Simulation summary

* monoclinic intermetallic Pt3Cu16Au2Zn3 [No. 5], far pair: r²SCAN-L (remark: doubtful: it includes the strain energy of another functional's geometry) interaction energy of the pair (negative for attraction) -0.068 eV
* bcc V, substitutional titanium atom, 6.25% Ti: hybrid DFT (HSE06) density of states within about 0.4 eV of the Fermi level 1.297 states/eV per atom
* B-Nb2O5: DD-r²SCANH calculated widest gap near the Fermi level 4.512 eV, calculated gap between filled and empty levels 4.512 eV; vs experiment: Nb2O5 (amorphous): band gap 3.4 eV
* Cd5S2Se2Te [Cm]: DFT-PBEsol transverse speed of sound in a polycrystal 1.706 km/s, elastic Debye temperature 189.0 K
* (110)-oriented tetragonal intermetallic RuNi2Cu surface [No. 123], 7.3 Å film: DFT (r2SCAN) mean distance to the nearest neighbour 2.444 Å, distance between the film's outermost nuclei 5.353 Å, shortest distance between two atoms 2.422 Å
* monoclinic intermetallic Fe5Pd [No. 10]: DFT-PBEsol bulk modulus 200 GPa
* Sc2FePt [P4/mmm], (110) surface, 11.2 Å film: r²SCAN+rVV10 magnetic moment 0.41 μB per atom
* In8PAs6Sb [Cm], neutral As vacancy (site 2 of 6), 32-atom cell, from the pure elements: r²SCAN+D4 (remark: doubtful: it includes the strain energy of another functional's geometry) formation energy 2.76 eV